DFT results

GGA-PBE gives NaLiTaNbO6 (R3, No. 146) (remark: doubtful: it includes the strain energy of another functional's geometry) an E_form of -2.6 eV atom⁻¹.
PET-OMat-S (machine-learned potential) gives Zn5S4Se (11-20) (R3m, No. 160) (3.8 Å thick) a γ_surf of 0.3 J/m².
r²SCAN gives Ga2BiSe4 (P4/nnc, No. 126) an E_form of -0.6 eV atom⁻¹.
PET-MAD-S 1.6+D3(BJ) (machine-learned potential) gives Hf2ZrTiO8 (I-4, No. 82) a mixing energy relative to Hf3TiO8 and Zr3TiO8 in the I-42m structure of -0.640 meV atom⁻¹.
HSEsol predicts that a 2D slab of HfTiAs2Br2 (Pm, No. 6) (2-layer stack) (remark: doubtful) has an electron affinity (EA) of 3.6 eV.
GGA-PBE predicts that Sb2POCl (100) (P4/nmm, No. 129) (3.9 Å thick) (remark: doubtful: it includes the strain energy of another functional's geometry) has a γ_surf of 0.1 J/m².
PET-OMat-S (machine-learned potential) predicts that TaFe3 (Fm-3m) has a polycrystalline transverse sound velocity of 2.494 km s⁻¹ and a Debye temperature from elastic wave velocities of 354.6 K.
r2SCAN+D4 gives a 2D slab of tetradymite-type Sb2SeTe2 (thickness 1 layer) (remark: doubtful: it includes the strain energy of another functional's geometry) an E_form of -0.1 eV atom⁻¹.
rigid-ion Morse (force field) predicts that Ba3SrSn4O12 (P-42m, No. 111) (remark: doubtful) has a Debye temperature from elastic wave velocities of 499.3 K.
HSE06 gives KSnAs (10-10) (P63mc, No. 186) (3.6 Å thick) an electron affinity (EA) of 3.4 eV.
GGA-PBE gives a neutral v(Te) center in Mn2SeTe (Cm, No. 8) (pure-element reservoirs, 32-atom supercell) (remark: doubtful: the cell, or its vacuum, may be too small for this result) a defect formation enthalpy ΔH_f of 2.5 eV.
LDA gives a Ga(Si) center (site 2 of 9) in GeSi3 (Pm, No. 6) (on 1 of 18 sublattice sites) a calculated gap between the highest occupied and lowest unoccupied levels of 0.000 eV.
r2SCAN+rVV10 predicts that Pb3S2Se (010) (Immm, No. 71) (9.0 Å thick) has a γ_surf of 0.4 J/m².
r²SCAN predicts that Ti3Ta2NbC6 (100) (C2/m, No. 12) (9.3 Å thick) has a work function Φ of 4.0 eV.
HSE06@PBE predicts that the (110) surface of zinc-blende SiGe (F-43m) (11.8 Å film, hydrogen-capped) has an ionization potential of 4.8 eV.
PBE0@PBE predicts that InBPSb (11-20) (P3m1, No. 156) (7.8 Å thick) has an ionization potential of 5.3 eV.
TPSS gives Cd3Se2Te (11-20) (P3m1, No. 156) (8.8 Å thick) a calculated band-gap energy of 1.5 eV.
GGA-PBE gives Cs3Rb3Cl3I2Br (Cmm2) (remark: doubtful) a hole effective mass (harmonic mean over directions) of 1.206 mₑ.
r²SCAN predicts that Si2GeSn (11-20) (P3m1, No. 156) (6.1 Å slab, dangling bonds saturated with H) has an E_surf with the bulk solid and H2 molecules as reference states of 0.199 J/m².
LDA predicts that a Pb(Ga) center (site 1 of 3) in Ga3Al2As4Sb (Cm, No. 8) (on 1 of 9 sublattice sites) (remark: doubtful) has a total magnetization of the cell of 0.000 Bohr magnetons and a max. atomic spin moment m_s of 0.000 Bohr magnetons.
PBE+D3(BJ) gives a 2D slab of Ge2CO2 (I-4m2, No. 119) (5-layer stack) an energy of cleavage of 0.4 J/m².
GGA-PBEsol gives a (010)-oriented surface of indium(II) telluride (InTe) (C2/m, No. 12) (4.4 Å thick) an average nearest-neighbor distance ⟨d_NN⟩ of 2.829 angstrom, a distance between the top and bottom atomic planes of the slab of 3.471 angstrom and a minimum nearest-neighbour distance of 2.810 angstrom.
GGA-PBEsol predicts that Sn3GeO8 (I-42m, No. 121) has a mean atomic volume of 11 Å3/atom.
GGA-PBEsol gives the (001) surface of CrB-type ScSi (Cmcm) (5.5 Å film) a density of states within about 0.2 eV of the Fermi energy of 1.056 states/eV per atom.